Computed values

HfWCo in Fmmm, no. 69, +1.5% biaxial strain in the (100) plane by DFT-PBEsol → N(E) within ~0.2 eV of E_F 0.810 states/eV per atom, average of the two in-plane principal stresses (tension taken as positive) 5.617 GPa
CaSn in Cmcm, no. 63 by DFT-r2SCAN → N(E) within ~0.2 eV of E_F 0.413 states/eV per atom, mean Fermi speed 4.622 10⁵ m/s
CdI2-type cobalt(II) iodide by LDA (VWN) (remark: not the ground state) → N(E) within ~0.2 eV of E_F 2.200 states/eV per atom, mean Fermi speed 0.789 10⁵ m/s, spin polarisation near the Fermi level -62.61 %, largest atomic spin magnetic moment 2.208 Bohr magnetons
RuCo3Si4 in R3 by DFT-PBE → N(E) within ~0.2 eV of E_F 0.545 states/eV per atom, spin polarisation near the Fermi level -50.63 %, largest atomic spin magnetic moment 0.281 Bohr magnetons